At the HSE06 on r²SCAN geometries level, an O atom (bonded to 1 In, 1 Ga and 2 Zn at 1.92 to 2.26 Å) in melt-quenched amorphous InGaZnO$_{4}$ (quench rate 270 K/ps) (defect-free, quenched sample 3) (remark: such values missed their lab check; a learned potential made the glass) shows a quadrupole coupling C_Q of ¹⁷O of -1.07 MHz.
At the LAK on r²SCAN geometries level, a Ga atom (neighbours O at 1.83, 1.88, 1.89 and 1.90 Å; nearest metal Zn at 2.94 Å; 2.71 Å from the defect) at interstitial H (charge 0; as H on metal; nearest metals Zn at 1.7 Å, Ga at 2.1 Å, Ga at 2.6 Å, Ga at 2.7 Å and Ga at 3.1 Å) in amorphous oxide with a metal composition of In:Ga:Zn = 1:4:1 (remark: a learned potential made the glass; the isotropic part lacks core polarization; this form is never the stable one in HSE06) shows an isotropic ⁶⁹Ga hyperfine coupling of -25.8 MHz, a principal ⁶⁹Ga hyperfine value (smallest in size) of -25.1 MHz, a principal ⁶⁹Ga hyperfine value (middle in size) of -25.5 MHz and a principal ⁶⁹Ga hyperfine value (largest in size) of -26.8 MHz.
According to HSE06 ΔSCF on r²SCAN+rVV10 geometries, a C atom (bonded to 2 H and 2 C; C-C 1.53 to 1.54 Å) of intact adsorbed BuPO3H2 on hydroxyl-covered monoclinic HfO$_{2}$($\bar{1}$11) with OH densities of 2.3 nm⁻² (terminal) and 2.3 nm⁻² (bridging) (coverage 0.76 per nm²) (remark: not checked against measurements; at best metastable, as a reacted form is lower) has a core-level C 1s binding-energy shift (relative to C bonded to 2 H and 2 C in gaseous BuPO3H2, 1.52 and 1.53 Å from its heavy neighbours) of -0.62 eV.
At the PBEsol on r²SCAN geometries level, dissolved Ag in Ru (P63/mmc) (remark: the same calculation in r2SCAN missed its lab check on differences between solutes) shows an equilibrium activation energy of diffusion by vacancies, from its most stable site of 5.01 eV.
According to RPBE on r²SCAN geometries, vacancy-mediated migration of silicon in hexagonal WC (tungsten monocarbide) (P$\bar{6}$m2, no. 187) (on W's site, paired with a vacancy of W) (remark: not checked against measurements) has a solute-vacancy binding energy (positive if they attract) of 0.86 eV.
At the r²SCAN (VASP) level, Se solute atom at an Ag lattice site, coherent TB on (111), in cubic Ag (elemental silver) (Fm$\bar{3}$m, no. 225) shows a Bader charge of Se (on the site nearest the fault plane) of -0.5 e, a shortest Se-Ag distance (on the site nearest the fault plane) of 2.945 Å, a displacement of Se off its site (on the site nearest the fault plane) of 0.00 Å, a Bader charge of Se (far from the fault) of -0.5 e, a shortest Se-Ag distance (far from the fault) of 2.942 Å and a displacement of Se off its site (far from the fault) of 0.00 Å.
According to r²SCAN, V_O with added N near the a-Al$_{2}$O$_{3}$/a-InGaZnO$_{4}$ interface (2.4 Å into the amorphous InGaZnO4 from interface 1) (remark: one site in one model; a nearby site is lower; a lower state of another sort isn't counted; a lower structure may be missing; not checked against measurements) has a binding energy (positive if bound) relative to a free N atom (Fermi level at the CBM of amorphous InGaZnO4) of 4.46 eV.
At the r²SCAN+rVV10 level, the reaction N-H* + SiMe3(NMe2) → N-SiMe3* + HNMe2 (first ligand exchange) on GaN(10-10), with one NH2 on each top Ga and one H on each top N (0.99 nm² cell) shows a length of the new Si-N bond in the product of 1.74 Å.
According to LDA, monoclinic (P21/c) Hf0.5Zr0.5O2 with La on 3.12% of the cation sites, Ga on 3.12% of the cation sites and compensating vacancies on 1.56% of the O sites (stress-free, one quasi-random Hf15Zr15LaGaO63 cell) has a mean static permittivity (at fixed strain) of 19.0, a lowest principal static permittivity (at fixed strain) of 16.0, a middle principal static permittivity (at fixed strain) of 20.0 and a highest principal static permittivity (at fixed strain) of 21.1.
According to PBEsol on r²SCAN geometries, the point defect $\mathrm{Ag_{Ti}}$ in tetragonal Ti$_{2}$N (dititanium nitride) (P4$_{2}$/mnm, no. 136) (remark: not checked against measurements) has a solution energy (against bulk Ag and bulk Ti) of 4.17 eV.
At the CCSD(T)//ωB97X-D3(BJ) level, the gas-phase reaction between MoO$_{2}$Br$_{2}$ and CH$_{3}$OH yielding the addition product MoO(CH$_{3}$O)(OH)Br$_{2}$ (remark: not checked against measurements; its basis overbinds saddles with such heavy atoms, so the barrier is probably too low) shows an activation enthalpy at 298 K (from separated reactants, singlet path) of 72.0 kJ/mol.
According to PBEsol on r²SCAN+rVV10 geometries, an unsupported 8-cation-layer (001) slab cleaved from ferroelectric o-ZrO$_{2}$ (Pca21) (polar axis c, with 2 H2O taken up on each face per 27 Å² cell, faces named by its polarization as cut) (remark: the same calculation in r2SCAN+rVV10 missed its lab check; the film left that phase as it relaxed, and what it became depends on the search; rough, as the bare film leaves this phase) has an energy change from the bare film (per H2O taken up, negative if favorable) of -1.432 eV.
At the RPBE//rev-vdW-DF2 level, the dissociation of Ta(NH$_{3}$)Br$_{5}$* into Ta(NH$_{3}$)Br$_{4}$* and Br* on N-terminated ε-TaN(10$\bar{1}$1) (remark: this method puts whole depositions too far uphill) shows a reaction energy (each species adsorbed separately) of -3.07 eV.
According to r²SCAN ΔSCF on r²SCAN+rVV10 geometries, a surface Al atom (bonded to 5 O, and to O of the adsorbate; 1.9 Å below the adsorbate-free surface's top heavy atom) beside intact adsorbed SiMe3(OMe) on amorphous Al$_{2}$O$_{3}$ bearing 7.2 OH groups per square nanometer (coverage 0.90 per nm²) (remark: its lab check passed, but had no case like this; one small patch, and a learned potential made the glass; the surface is metastable, as it has a lower form) has a core-level Al 2p3/2 binding-energy shift (relative to the substrate's own line) of 0.74 eV, an initial-state part of the Al 2p3/2 shift (relative to the substrate's own line) of 0.64 eV and a final-state (screening) part of the Al 2p3/2 shift (relative to the substrate's own line) of 0.10 eV.
According to r²SCAN with half a core hole, the mean spectrum of 8 random O atoms in amorphous In-Ga-Zn oxide (In:Ga:Zn = 5:1:6) (defect-free, quenched sample 3, 1 eV broadening, energy scale calibrated to ZnO's measured peak) (remark: such values missed their lab check; a learned potential made the glass) has an onset of the O K-edge absorption (where the cross-section reaches 0.25 Mb) of 531.61 eV, a centroid of the O K-edge absorption (over 528 to 548 eV) of 538.64 eV and a peak energy of the O K-edge absorption (the only peak) of 535.9 eV.
According to HSE06-D3(BJ)//r²SCAN+rVV10, the reaction Ti* + Hhfac(g) → Ti(hfac)* + H* (on O) at a top Ti atom (originally bonded to 5 O) on bare rutile TiO2(110) (1.15 nm² cell) (remark: not checked against measurements; sensitive to the slab's thickness) has a reaction energy of the ligand's uptake of -2.19 eV.
At the r²SCAN level, an O atom (bonded to 5 Zn; 3.92 Å from the defect) at an O vacancy holding one H (charge -1; as H on metal; the missing O was bonded to 4 Zn; nearest metals Zn at 1.8 Å, Zn at 1.9 Å, Zn at 2.1 Å, Zn at 2.7 Å and Zn at 3.1 Å) in amorphous indium-zinc oxide (1:5 In:Zn) (remark: not checked against measurements; a learned potential made the glass; it may ionize in a larger cell; metals trap two of the electrons, and in HSE06 such forms are almost never as stable as charge +1; without the cell's charged background, about 0.2 eV higher per unit of positive charge; with the core hole its sign may differ) shows an initial-state O 1s binding-energy shift (relative to its element's mean in the defect-free film) of -0.10 eV and an initial-state O 1s binding-energy shift (relative to the same atom without the defect) of -0.19 eV.
At the ωB97M-V//ωB97X-D3(BJ) level, the gas-phase dissociative electron attachment e⁻ + SnMe2(SiH3) → SnMe2⁻ + SiH3 (remark: not checked against measurements) shows a thermochemical threshold energy at 0 K of 0.94 eV.
According to RPBE//rev-vdW-DF2, CCHCHCHCCHC* dissociation into CHCCHCHCHC* and C* on Ir(111) has an activation barrier from the adsorbed reactant of 1.42 eV.
At the ωB97X-D3(BJ) level, gaseous LuH3⁻ (doublet, anion of: lutetium trihydride) shows a Hirshfeld charge on the Lu atom of -0.09 e, a Hirshfeld charge on each H atom of -0.30 e, a Hirshfeld spin population on the Lu atom of 0.94 and a Hirshfeld spin population on each H atom of 0.02.
At the HSE06 level, the ($\mathrm{O_{i}}$ + $\mathrm{H_{i}}$) complex in diamond cubic elemental silicon (charge 0, spin 1/2, about Cs symmetry, nucleus: Si with 4 Si at 2.35 to 2.36 Å, 3.51 Å from the atom with the most spin, mean of 2 alike) (remark: this charge is never the stable one; probably depends on the cell's size) shows a net spin on the atom (in its Voronoi cell) of 0.021 electrons, a net s spin on the atom (in its PAW sphere) of 0.003 electrons and a net d spin on the atom (in its PAW sphere) of 0.002 electrons.
At the HSE06 on r²SCAN+rVV10 geometries level, rs-GaN with 8.33 cation% In (stress-free, one quasi-random Ga44In4N48 cell) (remark: the same calculation in r2SCAN+rVV10 missed its lab check) shows an energy relative to the wurtzite phase of 927.3 meV per formula unit.
At the HSE06 level, diffusion of interstitial hydrogen in tetragonal HfSiO$_{4}$ (hafnium orthosilicate) (I4$_{1}$/amd, no. 141) (path: the lowest for long-range travel along one line, charge +1) (remark: not checked against measurements) shows a migration barrier of 0.39 eV, a migration volume (positive if pressure raises the barrier) of -0.1 Å³, a slope of the migration barrier with tensile biaxial strain in the (001) plane of 17 meV/%, a slope of the migration barrier with tensile strain under uniaxial stress along [100] (minimum over orientations) of 8 meV/% and a slope of the migration barrier with tensile strain under uniaxial stress along [100] (maximum over orientations) of 9 meV/%.
According to rev-vdW-DF2//r²SCAN+rVV10, the etch reaction HfF4(s) + 2 Hacac(g) → HfF2(acac)2(g) + 2 HF(g) of bulk solid phase of HfF$_{4}$ (C2/c) (remark: only r2SCAN+rVV10 has a lab check's verdict) has an overall reaction energy per atom removed of 1.63 eV.
At the transition-state theory on r²SCAN+rVV10 level, the etch step (*O)2SiF2 + HF(g) + HF(g) → (*O)SiF3 + *OH + HF(g) (HF breaking the Si-O back bond, with a second HF as the proton's relay; once the site has reacted with 1 HF) on (101) surface of α-cristobalite SiO$_{2}$ with 4.9 fluorine atoms per square nanometer (1.63 nm² cell) (remark: this method missed its lab check on barriers) shows a log10 of the rate constant of crossing the barrier in s⁻¹ (from the adsorbed state, 25 °C) of -1.7, a log10 of the rate constant of crossing the barrier in s⁻¹ (from the adsorbed state, 250 °C) of 3.2 and a log10 of the rate constant of crossing the barrier in s⁻¹ (from the adsorbed state, 600 °C) of 5.8.
At the scalar-relativistic LDA level, an isolated pair of neutral Xe and Tl atoms (lowest electronic state found, relative to the separate atoms) (remark: not checked against measurements; lacks spin-orbit coupling, which matters here) shows an interaction energy (1.2 Å apart) of 159.4 eV, an interaction energy (1.3 Å apart) of 106.8 eV, an interaction energy (1.4 Å apart) of 72.70 eV, an interaction energy (1.5 Å apart) of 50.17 eV, an interaction energy (1.6 Å apart) of 34.95 eV and an interaction energy (1.8 Å apart) of 17.26 eV.
At the PBEsol on HSE06 geometries level, the ($\mathrm{N_{i}}$ + $\mathrm{N_{C}}$) complex in 4H-carborundum (P6$_{3}$mc, no. 186) (4H polytype, charge +1, spin 1/2, on the quasi-cubic site of C, about Cs symmetry, nucleus: C with 4 Si at 1.85 to 1.89 Å, 2.77 Å from the atom with the most spin, mean of 2 alike) shows an isotropic ¹³C hyperfine coupling a of 14.5 MHz, an axial ¹³C hyperfine coupling b (A∥ = a + 2b) of 2.94 MHz and a net spin on the atom (in its Voronoi cell) of 0.028 electrons.
At the HSE06 level, substrate-free 1L 2H-WSe$_{2}$ with one Cr adatom (remark: a hybrid suits the metal reservoir poorly; not checked against measurements) shows a formation energy when neutral (from bcc Cr) of 2.40 eV.
According to ωB97X-D3(BJ), gaseous ZnCl2(PH3)⁻ (doublet, in loosely held pieces, anion of: dichloro(phosphine)zinc) has a Hirshfeld charge on the Zn atom of 0.04 e, a least positive Hirshfeld charge on one Cl atom of -0.48 e, a most positive Hirshfeld charge on one Cl atom of -0.46 e, a Hirshfeld spin population on the Zn atom of 0.80 and a Hirshfeld spin population on each Cl atom of 0.10.
At the r²SCAN level, the point defect $\mathrm{H_{i}}$ in 2H-molybdenum(IV) sulfide (2H polytype, at the measured lattice, charge 0, Cs symmetry, local vibrational mode: the highest of 3, mainly a stretch of S-H) shows a harmonic wavenumber of 2088 cm-1, a harmonic wavenumber (D in place of the defect's H) of 1495 cm-1 and a harmonic wavenumber (³⁴S in place of ³²S at an S 1.40 Å from the defect's H) of 2086 cm-1.
According to r²SCAN on r²SCAN+rVV10 geometries, one He atom in porous organosilicate glass (SiCOH) with a CH3:Si ratio of 2:3 (Si$_{27}$C$_{18}$O$_{45}$H$_{54}$ model) (at one cell's lowest site, centred 2.78 Å from the nearest atom of the undisturbed glass, closest contact He to H 2.80 Å) (remark: not checked against measurements; the glass is a bond-switching model) has a solution energy (from the free gas, negative if bound) of 0.00 eV.
At the HSE06 on r²SCAN geometries level, a Ga atom (neighbours O at 1.84, 1.85, 1.87 and 1.91 Å; nearest metal Ga at 3.20 Å; 4.09 Å from the defect) at an O vacancy (charge +1; the missing O was bonded to 4 Ga; nearest metals Ga at 1.7 Å, Ga at 2.1 Å, Ga at 2.2 Å, Ga at 2.3 Å and Ga at 3.3 Å) in amorphous Ga2O3 (remark: not checked against measurements; a learned potential made the glass; this method's Ga and In couplings were 30 to 70% too small in two measured radicals; the isotropic part lacks core polarization; this form is never the stable one in HSE06) shows an isotropic ⁶⁹Ga hyperfine coupling of 123 MHz, a principal ⁶⁹Ga hyperfine value (smallest in size) of 119 MHz, a principal ⁶⁹Ga hyperfine value (middle in size) of 119 MHz and a principal ⁶⁹Ga hyperfine value (largest in size) of 130 MHz.